Calculated properties

r2SCAN meta-GGA predicts that Pd5ZnS in P4/mmm, tetragonal has a volume of 15 Å³ per atom.

r2SCAN meta-GGA gives CrZr31N32 in Pm-3m, cubic (spin-unpolarized) a volume of 12 Å³ per atom.